Calculated properties

When Hf2InC (hafnium indium carbide) (R-3m, #166) is calculated with PET-OMat-S (machine-learned potential), the lowest zone-center optical phonon frequency (negative if imaginary) is 75.67 1/cm.